Relaxed structures from a DFT study of atomic I adsorbed on Rh(111) precovered with 2.5 Me-amd per nm²

They can include metastable forms and reference structures, such as a clean host or a free molecule. Learned potentials proposed many of the starting structures, and made any amorphous part.

A slab (C16H36IN8Rh100), relaxed in rev-vdW-DF2 with the first 50 atoms held:
161
Lattice="13.4753 0 0 -6.7377 11.67 0 0 0 25" pbc="T T F"
Rh 0 1.556 6
Rh 2.695 1.556 6
Rh 5.39 1.556 6
Rh 8.085 1.556 6
Rh 10.78 1.556 6
Rh -1.347 3.89 6
Rh 1.348 3.89 6
Rh 4.043 3.89 6
Rh 6.738 3.89 6
Rh 9.433 3.89 6
Rh -2.695 6.224 6
Rh 0 6.224 6
Rh 2.695 6.224 6
Rh 5.39 6.224 6
Rh 8.085 6.224 6
Rh -4.043 8.558 6
Rh -1.347 8.558 6
Rh 1.348 8.558 6
Rh 4.043 8.558 6
Rh 6.738 8.558 6
Rh -5.39 10.892 6
Rh -2.695 10.892 6
Rh 0 10.892 6
Rh 2.695 10.892 6
Rh 5.39 10.892 6
Rh 1.348 0.778 8.2
Rh 4.043 0.778 8.2
Rh 6.738 0.778 8.2
Rh 9.433 0.778 8.2
Rh 12.128 0.778 8.2
Rh 0 3.112 8.2
Rh 2.695 3.112 8.2
Rh 5.39 3.112 8.2
Rh 8.085 3.112 8.2
Rh 10.78 3.112 8.2
Rh -1.347 5.446 8.2
Rh 1.348 5.446 8.2
Rh 4.043 5.446 8.2
Rh 6.738 5.446 8.2
Rh 9.433 5.446 8.2
Rh -2.695 7.78 8.2
Rh 0 7.78 8.2
Rh 2.695 7.78 8.2
Rh 5.39 7.78 8.2
Rh 8.085 7.78 8.2
Rh -4.043 10.114 8.2
Rh -1.347 10.114 8.2
Rh 1.348 10.114 8.2
Rh 4.043 10.114 8.2
Rh 6.738 10.114 8.2
Rh 1.35 2.335 10.341
Rh -0.006 9.332 10.34
Rh 5.396 9.333 10.344
Rh 2.697 0 10.373
Rh -1.351 2.343 10.374
Rh 4.047 2.347 10.37
Rh 6.749 2.325 10.37
Rh 9.421 2.332 10.369
Rh -2.677 4.663 10.383
Rh 0.004 4.668 10.369
Rh 2.709 4.66 10.368
Rh 5.392 4.665 10.374
Rh 8.085 4.677 10.357
Rh -4.039 7.005 10.363
Rh -1.337 6.989 10.384
Rh 1.345 6.991 10.374
Rh 4.054 6.997 10.372
Rh 6.731 6.987 10.398
Rh -5.385 9.347 10.391
Rh -2.703 9.346 10.385
Rh 2.692 9.35 10.371
Rh -6.726 11.664 10.371
Rh -1.36 11.666 10.37
Rh 1.345 11.669 10.374
Rh 4.032 11.665 10.376
Rh 0.01 1.561 12.502
Rh 2.694 1.579 12.504
Rh 5.391 1.556 12.498
Rh 10.805 1.563 12.503
Rh 1.362 3.878 12.499
Rh 6.748 3.877 12.5
Rh 9.429 3.872 12.5
Rh -2.691 6.216 12.547
Rh 2.681 6.24 12.503
Rh -1.325 8.57 12.502
Rh 1.34 8.562 12.503
Rh 4.035 8.568 12.502
Rh 6.71 8.573 12.513
Rh -0.016 10.882 12.501
Rh 5.393 10.893 12.506
Rh 8.092 1.55 12.64
Rh -1.332 3.888 12.641
Rh 4.04 3.894 12.639
Rh 0.004 6.219 12.638
Rh 8.061 6.202 12.576
Rh -4.05 8.558 12.556
Rh -2.698 10.896 12.639
Rh 5.362 6.222 12.658
Rh -5.38 10.902 12.652
Rh 2.693 10.906 12.651
N 8.173 1.43 14.684
N -1.218 4.028 14.677
N 4.097 4.01 14.68
N -0.011 6.025 14.673
N 5.186 6.074 14.696
N -2.842 10.892 14.678
N -5.173 10.967 14.691
N 2.579 11.068 14.693
H 2.867 2.316 14.769
H 10.877 2.466 14.809
H 6.874 3.067 14.785
I -3.996 6.973 14.79
H 0.759 7.962 14.818
H 5.857 8.047 14.816
H 3.332 9.123 14.817
H -0.761 11.093 14.793
H 6.253 11.349 14.822
C 8.806 0.452 15.34
C -0.523 4.972 15.319
C 4.683 5.014 15.34
C -4.006 10.843 15.333
C 7.569 2.519 15.445
C 3.506 2.914 15.442
C 0.674 7.057 15.443
C -1.602 10.782 15.438
C 11.604 2.984 15.457
C 5.667 7.198 15.492
C 3.176 9.993 15.478
C 7.077 11.025 15.48
H 1.704 6.756 15.721
H -1.156 2.221 15.821
H 8.319 3.251 15.805
H -1.401 9.742 15.763
H 4.273 2.229 15.854
H 6.8 10.038 15.899
H 4.163 10.271 15.893
H 6.62 6.971 16.005
H 4.922 7.524 16.242
H 0.413 0.085 16.307
H 6.983 2.148 16.306
H 2.864 3.278 16.266
H 11.048 3.399 16.318
H 2.52 9.668 16.306
H -1.597 11.444 16.324
H 0.117 7.336 16.356
C 8.961 0.537 16.844
C -0.301 4.843 16.812
C -4.003 10.648 16.835
C 4.777 4.956 16.851
H -0.318 3.793 17.124
H 0.669 5.265 17.1
H -3.149 10.037 17.149
H 9.911 0.093 17.164
H 8.94 1.576 17.189
H 4.828 3.92 17.204
H 5.668 5.482 17.211
H -4.916 10.143 17.17
H 3.897 5.427 17.324
H -1.081 5.377 17.381
H -3.939 11.615 17.364
H 1.413 11.664 17.361

A slab (C16H36IN8Rh100), relaxed in rev-vdW-DF2 with the first 50 atoms held:
161
Lattice="13.4753 0 0 -6.7377 11.67 0 0 0 25" pbc="T T F"
Rh 0 1.556 6
Rh 2.695 1.556 6
Rh 5.39 1.556 6
Rh 8.085 1.556 6
Rh 10.78 1.556 6
Rh -1.347 3.89 6
Rh 1.348 3.89 6
Rh 4.043 3.89 6
Rh 6.738 3.89 6
Rh 9.433 3.89 6
Rh -2.695 6.224 6
Rh 0 6.224 6
Rh 2.695 6.224 6
Rh 5.39 6.224 6
Rh 8.085 6.224 6
Rh -4.043 8.558 6
Rh -1.347 8.558 6
Rh 1.348 8.558 6
Rh 4.043 8.558 6
Rh 6.738 8.558 6
Rh -5.39 10.892 6
Rh -2.695 10.892 6
Rh 0 10.892 6
Rh 2.695 10.892 6
Rh 5.39 10.892 6
Rh 1.348 0.778 8.2
Rh 4.043 0.778 8.2
Rh 6.738 0.778 8.2
Rh 9.433 0.778 8.2
Rh 12.128 0.778 8.2
Rh 0 3.112 8.2
Rh 2.695 3.112 8.2
Rh 5.39 3.112 8.2
Rh 8.085 3.112 8.2
Rh 10.78 3.112 8.2
Rh -1.347 5.446 8.2
Rh 1.348 5.446 8.2
Rh 4.043 5.446 8.2
Rh 6.738 5.446 8.2
Rh 9.433 5.446 8.2
Rh -2.695 7.78 8.2
Rh 0 7.78 8.2
Rh 2.695 7.78 8.2
Rh 5.39 7.78 8.2
Rh 8.085 7.78 8.2
Rh -4.043 10.114 8.2
Rh -1.347 10.114 8.2
Rh 1.348 10.114 8.2
Rh 4.043 10.114 8.2
Rh 6.738 10.114 8.2
Rh 2.695 4.669 10.341
Rh 8.087 4.667 10.341
Rh 8.077 0.011 10.403
Rh 10.782 0.015 10.368
Rh 1.36 2.325 10.367
Rh 4.033 2.324 10.381
Rh 6.749 2.328 10.378
Rh 9.435 2.334 10.37
Rh 12.12 2.33 10.372
Rh -2.696 4.68 10.368
Rh -0.002 4.677 10.369
Rh 5.387 4.679 10.376
Rh -4.027 6.999 10.378
Rh -1.345 7.01 10.389
Rh 1.336 6.996 10.373
Rh 4.042 7.001 10.375
Rh 6.728 6.995 10.377
Rh -5.391 9.344 10.378
Rh -2.691 9.336 10.358
Rh 0.003 9.339 10.359
Rh 2.707 9.331 10.373
Rh 5.377 9.33 10.367
Rh -6.724 11.656 10.365
Rh -4.032 11.662 10.393
Rh -1.347 11.668 10.359
Rh -0.017 1.569 12.495
Rh 5.396 1.583 12.512
Rh -1.351 3.869 12.505
Rh 1.345 3.888 12.505
Rh 4.036 3.893 12.507
Rh 6.74 3.902 12.504
Rh 9.427 3.908 12.501
Rh 2.679 6.204 12.502
Rh 8.086 6.221 12.509
Rh -4.057 8.546 12.513
Rh -1.345 8.534 12.536
Rh 1.361 8.55 12.504
Rh 6.755 8.568 12.504
Rh -2.708 10.905 12.54
Rh 2.701 10.87 12.504
Rh 5.39 10.891 12.499
Rh 10.78 1.552 12.63
Rh -2.692 6.208 12.646
Rh -0.004 6.204 12.634
Rh 4.052 8.555 12.641
Rh -5.396 10.902 12.643
Rh 0.038 10.909 12.565
Rh 2.682 1.564 12.65
Rh 8.104 1.569 12.663
Rh 5.386 6.239 12.654
N 2.533 1.43 14.688
N 10.652 1.574 14.671
N 8.322 1.665 14.703
N -2.488 6.108 14.683
N -0.157 6.211 14.673
N 5.26 6.406 14.697
N 4.128 8.445 14.683
N -5.32 11.05 14.681
H 12.709 1.194 14.776
H 6.236 1.616 14.825
H 3.238 3.395 14.805
H 6.024 4.469 14.802
H 8.957 5.641 14.804
H 1.927 6.044 14.788
H 6.914 9.371 14.804
I -1.355 10.055 14.778
H 2.873 10.12 14.785
C 2.045 0.365 15.334
C 9.5 1.7 15.336
C -1.323 6.237 15.327
C 4.744 7.458 15.342
C 11.903 1.589 15.42
C 1.079 6.319 15.44
C 3.554 9.55 15.443
C 7.101 1.73 15.499
C 3.085 2.53 15.473
C 5.826 5.314 15.481
C 9.761 6.007 15.464
C 7.598 9.946 15.452
H -1.279 2.615 15.718
H 1.259 7.354 15.791
H -5.093 9.246 15.803
H 4.327 10.256 15.803
H 4.068 2.278 15.915
H 9.436 6.989 15.863
H 6.988 2.701 16.015
H 6.788 5.588 15.957
H 7.047 0.916 16.245
H 11.861 0.95 16.322
H 2.4 2.851 16.279
H 5.13 4.958 16.263
H 9.855 5.291 16.301
H 1.094 5.633 16.307
H 2.956 9.199 16.303
H 7.016 10.298 16.324
C 2.198 0.268 16.837
C 9.547 1.885 16.839
C -1.318 6.417 16.831
C 4.859 7.538 16.851
H 10.379 2.543 17.121
H -0.499 7.077 17.139
H -4.39 10.896 17.145
H 3.057 0.848 17.189
H 8.622 2.323 17.225
H -2.256 6.861 17.181
H 5.729 6.981 17.215
H 4.962 8.579 17.181
H 3.963 7.12 17.341
H 1.3 0.645 17.356
H 9.701 0.92 17.351
H -1.184 5.452 17.35

A slab (C16H36IN8Rh100), relaxed in rev-vdW-DF2 with the first 50 atoms held:
161
Lattice="13.4753 0 0 -6.7377 11.67 0 0 0 25" pbc="T T F"
Rh 0 1.556 6
Rh 2.695 1.556 6
Rh 5.39 1.556 6
Rh 8.085 1.556 6
Rh 10.78 1.556 6
Rh -1.347 3.89 6
Rh 1.348 3.89 6
Rh 4.043 3.89 6
Rh 6.738 3.89 6
Rh 9.433 3.89 6
Rh -2.695 6.224 6
Rh 0 6.224 6
Rh 2.695 6.224 6
Rh 5.39 6.224 6
Rh 8.085 6.224 6
Rh -4.043 8.558 6
Rh -1.347 8.558 6
Rh 1.348 8.558 6
Rh 4.043 8.558 6
Rh 6.738 8.558 6
Rh -5.39 10.892 6
Rh -2.695 10.892 6
Rh 0 10.892 6
Rh 2.695 10.892 6
Rh 5.39 10.892 6
Rh 1.348 0.778 8.2
Rh 4.043 0.778 8.2
Rh 6.738 0.778 8.2
Rh 9.433 0.778 8.2
Rh 12.128 0.778 8.2
Rh 0 3.112 8.2
Rh 2.695 3.112 8.2
Rh 5.39 3.112 8.2
Rh 8.085 3.112 8.2
Rh 10.78 3.112 8.2
Rh -1.347 5.446 8.2
Rh 1.348 5.446 8.2
Rh 4.043 5.446 8.2
Rh 6.738 5.446 8.2
Rh 9.433 5.446 8.2
Rh -2.695 7.78 8.2
Rh 0 7.78 8.2
Rh 2.695 7.78 8.2
Rh 5.39 7.78 8.2
Rh 8.085 7.78 8.2
Rh -4.043 10.114 8.2
Rh -1.347 10.114 8.2
Rh 1.348 10.114 8.2
Rh 4.043 10.114 8.2
Rh 6.738 10.114 8.2
Rh 1.349 2.335 10.341
Rh -0.006 9.333 10.34
Rh 5.396 9.333 10.344
Rh 2.697 0.002 10.37
Rh 8.083 -0.001 10.373
Rh -1.351 2.343 10.375
Rh 4.047 2.348 10.37
Rh 6.748 2.325 10.37
Rh 9.421 2.332 10.369
Rh -2.677 4.663 10.383
Rh 0.003 4.668 10.369
Rh 2.709 4.66 10.368
Rh 5.392 4.665 10.374
Rh 8.085 4.677 10.356
Rh -4.039 7.005 10.363
Rh -1.337 6.989 10.383
Rh 1.344 6.99 10.374
Rh 4.054 6.996 10.372
Rh 6.73 6.986 10.397
Rh -5.384 9.346 10.391
Rh -2.704 9.347 10.385
Rh 2.692 9.35 10.371
Rh -6.724 11.664 10.374
Rh -1.362 11.665 10.373
Rh 4.031 11.665 10.376
Rh 0.01 1.561 12.506
Rh 2.694 1.579 12.501
Rh 5.39 1.557 12.501
Rh 10.805 1.563 12.504
Rh 1.362 3.878 12.5
Rh 6.747 3.877 12.5
Rh 9.428 3.872 12.5
Rh -2.692 6.216 12.546
Rh 2.68 6.241 12.503
Rh -1.326 8.568 12.5
Rh 1.34 8.562 12.502
Rh 4.034 8.568 12.501
Rh 6.71 8.571 12.51
Rh -0.017 10.882 12.501
Rh 5.393 10.893 12.506
Rh 8.091 1.55 12.64
Rh -1.333 3.888 12.641
Rh 4.039 3.896 12.64
Rh 0.004 6.219 12.638
Rh 8.06 6.202 12.576
Rh -4.05 8.558 12.555
Rh -2.697 10.898 12.639
Rh 5.362 6.224 12.657
Rh -5.382 10.903 12.651
Rh 2.692 10.906 12.652
N 8.168 1.431 14.683
N -1.231 4.036 14.677
N 4.092 4.021 14.682
N -0.024 6.033 14.674
N 5.188 6.082 14.696
N -5.178 10.95 14.689
N -2.844 10.888 14.68
N 2.568 11.065 14.695
H 2.863 2.328 14.769
H 10.865 2.471 14.802
H 6.875 3.073 14.785
I -3.998 6.976 14.79
H 0.748 7.97 14.809
H 5.878 8.051 14.814
H 3.317 9.119 14.817
H -0.776 10.564 14.752
H 6.216 10.817 14.799
C 8.794 0.45 15.34
C -0.546 4.986 15.322
C 4.677 5.026 15.341
C -4.006 10.949 15.337
C 7.574 2.527 15.442
C 3.49 2.934 15.446
C 0.644 7.074 15.445
C -1.607 10.777 15.447
C 11.576 3.002 15.458
C 5.673 7.205 15.491
C 3.149 9.982 15.482
C 7.072 10.965 15.478
H -1.19 2.246 15.848
H 8.329 3.258 15.791
H 1.666 6.775 15.754
H 4.251 2.256 15.88
H 4.127 10.256 15.92
H 5.384 0.05 15.972
H 0.177 0.266 15.988
H 6.62 6.972 16.012
H 4.926 7.541 16.233
H -1.643 9.95 16.18
H 7.05 10.156 16.232
H 6.994 2.165 16.311
H 2.834 3.305 16.255
H 11.001 3.427 16.3
H 0.065 7.369 16.339
H 2.476 9.652 16.294
C 8.937 0.535 16.846
C -0.351 4.873 16.819
C -4.011 11.011 16.849
C 4.76 4.975 16.853
H -0.372 3.827 17.142
H 0.611 5.302 17.122
H 9.859 0.048 17.182
H 8.963 1.577 17.183
H 4.797 3.942 17.213
H 5.655 5.493 17.215
H -3.062 11.385 17.243
H -4.812 11.667 17.212
H 3.884 5.461 17.316
H -4.185 10.009 17.277
H 8.093 0.038 17.356
H -1.144 5.411 17.366

A slab (C16H36IN8Rh100), relaxed in rev-vdW-DF2 with the first 50 atoms held:
161
Lattice="13.4753 0 0 -6.7377 11.67 0 0 0 25" pbc="T T F"
Rh 0 1.556 6
Rh 2.695 1.556 6
Rh 5.39 1.556 6
Rh 8.085 1.556 6
Rh 10.78 1.556 6
Rh -1.347 3.89 6
Rh 1.348 3.89 6
Rh 4.043 3.89 6
Rh 6.738 3.89 6
Rh 9.433 3.89 6
Rh -2.695 6.224 6
Rh 0 6.224 6
Rh 2.695 6.224 6
Rh 5.39 6.224 6
Rh 8.085 6.224 6
Rh -4.043 8.558 6
Rh -1.347 8.558 6
Rh 1.348 8.558 6
Rh 4.043 8.558 6
Rh 6.738 8.558 6
Rh -5.39 10.892 6
Rh -2.695 10.892 6
Rh 0 10.892 6
Rh 2.695 10.892 6
Rh 5.39 10.892 6
Rh 1.348 0.778 8.2
Rh 4.043 0.778 8.2
Rh 6.738 0.778 8.2
Rh 9.433 0.778 8.2
Rh 12.128 0.778 8.2
Rh 0 3.112 8.2
Rh 2.695 3.112 8.2
Rh 5.39 3.112 8.2
Rh 8.085 3.112 8.2
Rh 10.78 3.112 8.2
Rh -1.347 5.446 8.2
Rh 1.348 5.446 8.2
Rh 4.043 5.446 8.2
Rh 6.738 5.446 8.2
Rh 9.433 5.446 8.2
Rh -2.695 7.78 8.2
Rh 0 7.78 8.2
Rh 2.695 7.78 8.2
Rh 5.39 7.78 8.2
Rh 8.085 7.78 8.2
Rh -4.043 10.114 8.2
Rh -1.347 10.114 8.2
Rh 1.348 10.114 8.2
Rh 4.043 10.114 8.2
Rh 6.738 10.114 8.2
Rh 1.35 2.335 10.341
Rh -0.006 9.332 10.34
Rh 5.396 9.333 10.344
Rh 2.696 0.001 10.373
Rh -1.351 2.344 10.374
Rh 4.047 2.347 10.37
Rh 6.748 2.325 10.37
Rh 9.421 2.332 10.369
Rh -2.677 4.663 10.383
Rh 0.004 4.668 10.369
Rh 2.709 4.66 10.368
Rh 5.392 4.665 10.374
Rh 8.085 4.677 10.357
Rh -4.039 7.005 10.363
Rh -1.337 6.989 10.384
Rh 1.345 6.991 10.374
Rh 4.054 6.997 10.372
Rh 6.73 6.987 10.398
Rh -5.385 9.347 10.391
Rh -2.704 9.346 10.385
Rh 2.692 9.35 10.371
Rh -6.726 11.665 10.371
Rh -1.36 11.666 10.37
Rh 1.345 11.669 10.374
Rh 4.032 11.665 10.376
Rh 0.01 1.561 12.502
Rh 2.693 1.579 12.504
Rh 5.39 1.556 12.498
Rh 10.805 1.563 12.503
Rh 1.362 3.878 12.499
Rh 6.748 3.877 12.5
Rh 9.429 3.871 12.5
Rh -2.691 6.216 12.547
Rh 2.681 6.24 12.503
Rh -1.325 8.57 12.502
Rh 1.34 8.562 12.503
Rh 4.035 8.568 12.502
Rh 6.71 8.573 12.513
Rh -0.016 10.882 12.501
Rh 5.393 10.893 12.506
Rh 8.092 1.55 12.641
Rh -1.333 3.888 12.641
Rh 4.039 3.894 12.639
Rh 0.004 6.219 12.638
Rh 8.06 6.202 12.576
Rh -4.05 8.558 12.556
Rh -2.698 10.896 12.639
Rh 5.362 6.222 12.658
Rh -5.38 10.903 12.653
Rh 2.693 10.906 12.651
N 8.172 1.428 14.684
N -1.221 4.031 14.677
N 4.098 4.008 14.68
N -0.014 6.027 14.674
N 5.186 6.073 14.696
N -2.844 10.891 14.678
N -5.176 10.968 14.691
N 2.579 11.066 14.693
H 2.868 2.315 14.769
H 10.872 2.469 14.807
H 6.871 3.063 14.787
I -3.996 6.973 14.79
H 0.757 7.964 14.817
H 5.854 8.048 14.817
H 3.329 9.121 14.815
H -0.763 11.089 14.798
H 6.25 11.35 14.818
C 8.805 0.45 15.34
C -0.528 4.976 15.32
C 4.684 5.012 15.34
C -4.008 10.843 15.334
C 7.569 2.517 15.446
C 3.509 2.912 15.442
C 0.669 7.059 15.444
C -1.605 10.774 15.438
C 11.595 2.99 15.457
C 5.666 7.197 15.493
C 3.172 9.989 15.477
C 7.074 11.032 15.479
H 1.699 6.758 15.725
H -1.167 2.228 15.829
H 4.278 2.226 15.849
H 8.319 3.25 15.802
H -1.407 9.73 15.755
H 6.797 10.048 15.905
H 4.159 10.264 15.896
H 6.62 6.972 16.003
H 4.922 7.521 16.244
H 0.408 0.099 16.3
H 6.986 2.146 16.309
H 2.87 3.274 16.268
H 11.034 3.408 16.313
H 2.513 9.663 16.303
H -1.602 11.427 16.331
H 0.11 7.34 16.354
C 8.953 0.537 16.845
C -0.313 4.85 16.814
C -3.998 10.647 16.835
C 4.782 4.953 16.851
H -0.334 3.801 17.129
H 0.656 5.271 17.105
H -3.179 9.981 17.133
H 9.883 0.06 17.176
H 8.969 1.579 17.182
H 4.833 3.917 17.203
H 5.674 5.478 17.209
H -4.934 10.203 17.187
H 3.904 5.425 17.326
H 8.118 0.03 17.359
H -1.095 5.388 17.378
H -3.858 11.606 17.363
